First-principles data

Cu₂LaMg₂ (I4/mmm); r²SCAN; phonon-limited basal-plane resistivity at room temperature: 16.97 μΩ-cm; 300 K lattice-scattering resistivity along c: 17.79 μΩ-cm; electron-phonon coupling parameter: 0.426; mean free path le of conduction electrons at room temperature: 6.569 nm
Cu₃Si (tricopper silicide) (P4/mmm); r²SCAN; phonon-limited basal-plane resistivity at room temperature: 5.361 μΩ-cm; 300 K lattice-scattering resistivity along c: 6.300 μΩ-cm; electron-phonon coupling parameter: 0.265; mean free path le of conduction electrons at room temperature: 18.00 nm [experiment: Cu3Si (phase not stated): resistivity 53 μΩ cm (film, 293 K)]
Sc₂OS (R-3m); GGA-PBEsol (remark: doubtful); phonon-limited basal-plane resistivity at room temperature: 56.44 μΩ-cm; 300 K lattice-scattering resistivity along c: 129.6 μΩ-cm; electron-phonon coupling parameter: 0.176; mean free path le of conduction electrons at room temperature: 9.329 nm
CuBaSi (P6₃/mmc); r²SCAN; phonon-limited basal-plane resistivity at room temperature: 20.57 μΩ-cm; 300 K lattice-scattering resistivity along c: 106.3 μΩ-cm; electron-phonon coupling parameter: 0.448; mean free path le of conduction electrons at room temperature: 5.385 nm
Ru5Cu3 (P-6m2), on the lattice of Ru5Pt3; r²SCAN; phonon-limited basal-plane resistivity at room temperature: 14.90 μΩ-cm; 300 K lattice-scattering resistivity along c: 33.97 μΩ-cm; electron-phonon coupling parameter: 0.557; mean free path le of conduction electrons at room temperature: 4.587 nm
WZrGeSi₃ (P4mm), with the lattice vectors of TaWGeSi₃; GGA-PBEsol; phonon-limited basal-plane resistivity at room temperature: 20.13 μΩ-cm; 300 K lattice-scattering resistivity along c: 26.94 μΩ-cm; electron-phonon coupling parameter: 0.510; mean free path le of conduction electrons at room temperature: 9.729 nm
Zr₄B₂SbS (P-6m2); GGA-PBEsol (remark: doubtful); phonon-limited basal-plane resistivity at room temperature: 23.96 μΩ-cm; 300 K lattice-scattering resistivity along c: 73.73 μΩ-cm; mean free path le of conduction electrons at room temperature: 7.468 nm
PtCaGeSi₂ (I4mm); r²SCAN; phonon-limited basal-plane resistivity at room temperature: 26.74 μΩ-cm; 300 K lattice-scattering resistivity along c: 34.52 μΩ-cm; electron-phonon coupling parameter: 0.534; mean free path le of conduction electrons at room temperature: 6.986 nm
Y₂NS (P6₃/mmc), with the lattice vectors of Sc₂NS; r²SCAN; phonon-limited basal-plane resistivity at room temperature: 12.55 μΩ-cm; 300 K lattice-scattering resistivity along c: 53.65 μΩ-cm; electron-phonon coupling parameter: 0.350; mean free path le of conduction electrons at room temperature: 9.226 nm
Zn₂TiGe (P4/mmm); r²SCAN; phonon-limited basal-plane resistivity at room temperature: 9.010 μΩ-cm; 300 K lattice-scattering resistivity along c: 12.15 μΩ-cm; electron-phonon coupling parameter: 0.212; mean free path le of conduction electrons at room temperature: 14.77 nm
hexagonal molybdenum monophosphide, (0001) in-plane biaxial strain of +1%; r²SCAN; phonon-limited basal-plane resistivity at room temperature: 13.12 μΩ-cm; 300 K lattice-scattering resistivity along c: 9.604 μΩ-cm; electron-phonon coupling parameter: 0.281; mean free path le of conduction electrons at room temperature: 10.10 nm
AuNi2Zn (I-4m2); r²SCAN; phonon-limited basal-plane resistivity at room temperature: 8.830 μΩ-cm; 300 K lattice-scattering resistivity along c: 6.449 μΩ-cm; electron-phonon coupling parameter: 0.131; mean free path le of conduction electrons at room temperature: 13.16 nm
Sn₂Y₄N (I4/mmm), with the lattice vectors of Y₄Ge₂N; GGA-PBEsol; phonon-limited basal-plane resistivity at room temperature: 83.42 μΩ-cm; 300 K lattice-scattering resistivity along c: 66.90 μΩ-cm; electron-phonon coupling parameter: 0.466; mean free path le of conduction electrons at room temperature: 3.172 nm
Al₂CuAg₃ (P3m1); r²SCAN; phonon-limited basal-plane resistivity at room temperature: 10.46 μΩ-cm; electron-phonon coupling parameter: 0.363; mean free path le of conduction electrons at room temperature: 13.47 nm
MgScCu2 (P63/mmc); r²SCAN; phonon-limited basal-plane resistivity at room temperature: 23.11 μΩ-cm; 300 K lattice-scattering resistivity along c: 17.13 μΩ-cm; electron-phonon coupling parameter: 0.388; mean free path le of conduction electrons at room temperature: 5.854 nm
MgRh2AgB (P4/mmm); r²SCAN; phonon-limited basal-plane resistivity at room temperature: 50.82 μΩ-cm; 300 K lattice-scattering resistivity along c: 38.76 μΩ-cm; electron-phonon coupling parameter: 0.253; mean free path le of conduction electrons at room temperature: 12.62 nm
CuZnHf₄ (P4/mmm); r²SCAN; phonon-limited basal-plane resistivity at room temperature: 36.00 μΩ-cm; 300 K lattice-scattering resistivity along c: 69.78 μΩ-cm; electron-phonon coupling parameter: 0.408; mean free path le of conduction electrons at room temperature: 4.460 nm
WV₃Si₂C₂ (P3m1), with the lattice vectors of V₃WAl₂C₂; GGA-PBEsol; phonon-limited basal-plane resistivity at room temperature: 36.85 μΩ-cm; electron-phonon coupling parameter: 0.791; mean free path le of conduction electrons at room temperature: 2.203 nm
LaYSbTe (R3m); r²SCAN; phonon-limited basal-plane resistivity at room temperature: 22.67 μΩ-cm; 300 K lattice-scattering resistivity along c: 22.04 μΩ-cm; electron-phonon coupling parameter: 0.255; mean free path le of conduction electrons at room temperature: 9.460 nm
TaZr₄ScSi₄ (P4/m); r²SCAN; phonon-limited basal-plane resistivity at room temperature: 55.45 μΩ-cm; 300 K lattice-scattering resistivity along c: 68.97 μΩ-cm; electron-phonon coupling parameter: 0.434; mean free path le of conduction electrons at room temperature: 3.490 nm
Ti4AsN2S (P-6m2); r²SCAN; phonon-limited basal-plane resistivity at room temperature: 22.15 μΩ-cm; 300 K lattice-scattering resistivity along c: 27.92 μΩ-cm; electron-phonon coupling parameter: 0.318; mean free path le of conduction electrons at room temperature: 7.565 nm
Au₃Nb (P6₃/mmc), with the lattice vectors of NbPd₃; GGA-PBEsol; phonon-limited basal-plane resistivity at room temperature: 94.39 μΩ-cm; 300 K lattice-scattering resistivity along c: 100.2 μΩ-cm; electron-phonon coupling parameter: 1.183; mean free path le of conduction electrons at room temperature: 2.342 nm
ordered Zr₀.₅Ti₀.₅B₂ (P6/mmm), superlattice period 1 + 1; GGA-PBEsol (remark: doubtful: two programs disagree under PBEsol); phonon-limited basal-plane resistivity at room temperature: 4.959 μΩ-cm; 300 K lattice-scattering resistivity along c: 7.508 μΩ-cm; electron-phonon coupling parameter: 0.107
MoN (molybdenum mononitride) (P6₃/mmc), P = 4.5 GPa; GGA-PBEsol; phonon-limited basal-plane resistivity at room temperature: 10.41 μΩ-cm; 300 K lattice-scattering resistivity along c: 40.19 μΩ-cm; electron-phonon coupling parameter: 0.610; mean free path le of conduction electrons at room temperature: 5.780 nm
Zn₃Cu₂Ca (P6/mmm); r²SCAN; phonon-limited basal-plane resistivity at room temperature: 11.69 μΩ-cm; 300 K lattice-scattering resistivity along c: 6.526 μΩ-cm; electron-phonon coupling parameter: 0.347; mean free path le of conduction electrons at room temperature: 12.31 nm
Cu₂AgAu₃ (P4/mmm), with the lattice vectors of Pd₃AgCu₂; GGA-PBEsol; phonon-limited basal-plane resistivity at room temperature: 1.949 μΩ-cm; 300 K lattice-scattering resistivity along c: 2.494 μΩ-cm; electron-phonon coupling parameter: 0.149; mean free path le of conduction electrons at room temperature: 40.47 nm
YAgAl (P-62m), on the lattice of YCuAl; r²SCAN; phonon-limited basal-plane resistivity at room temperature: 34.90 μΩ-cm; 300 K lattice-scattering resistivity along c: 14.85 μΩ-cm; electron-phonon coupling parameter: 0.275; mean free path le of conduction electrons at room temperature: 8.522 nm
LuCoIn5 (P4/mmm); r²SCAN; phonon-limited basal-plane resistivity at room temperature: 12.11 μΩ-cm; 300 K lattice-scattering resistivity along c: 21.64 μΩ-cm; electron-phonon coupling parameter: 0.236; mean free path le of conduction electrons at room temperature: 13.42 nm
NbTi₃Hf₂N₆ (P-6m2); r²SCAN; phonon-limited basal-plane resistivity at room temperature: 79.15 μΩ-cm; 300 K lattice-scattering resistivity along c: 33.09 μΩ-cm; electron-phonon coupling parameter: 0.589; mean free path le of conduction electrons at room temperature: 3.920 nm
SrCuGe2 (R-3m); r²SCAN; phonon-limited basal-plane resistivity at room temperature: 21.99 μΩ-cm; 300 K lattice-scattering resistivity along c: 33.81 μΩ-cm; electron-phonon coupling parameter: 0.446; mean free path le of conduction electrons at room temperature: 8.070 nm
CdAg₅Sr (I-4m2), with the lattice vectors of SrAg₅In; r²SCAN; phonon-limited basal-plane resistivity at room temperature: 11.06 μΩ-cm; 300 K lattice-scattering resistivity along c: 14.63 μΩ-cm; electron-phonon coupling parameter: 0.307; mean free path le of conduction electrons at room temperature: 14.24 nm
LaSr (P4/nmm), with the lattice vectors of CaLa; GGA-PBEsol; phonon-limited basal-plane resistivity at room temperature: 61.93 μΩ-cm; 300 K lattice-scattering resistivity along c: 285.8 μΩ-cm; electron-phonon coupling parameter: 0.679; mean free path le of conduction electrons at room temperature: 2.330 nm